First-principles data

(001) CaSr$_{8}$ surface [I4/mmm, tetragonal], thickness t = 11.8 Å | BLYP | surface energy 0.42 J/m²
Al5P4Sb [Cm] | hybrid DFT (HSE06) | lattice constant a 13.14 Å | lattice constant b 3.966 Å | lattice constant c 9.714 Å
(001) BiNiSe surface [P2$_{1}$3, cubic], thickness t = 9.2 Å | DFT (PBEsol) | surface energy 0.58 J/m²
LaCo2Zn5 [Immm], neutral La vacancy, 32-atom cell | BEEF-vdW | density of states within about 0.4 eV of the Fermi level 0.674 states/eV per atom